{"formula": "Ni2AsPO8", "sg": "Imm2, #44", "xc": "TPSS", "remark": "doubtful: it includes the strain energy of another functional's geometry", "ΔE_mix vs. I41md NiAsO4 and I41md NiPO4 [meV/atom]": 4.477}